First-principles data

Within r²SCAN+D4, In4TeSe2S (space group Pm) is found to have a mean electron mass of 0.14 m_e.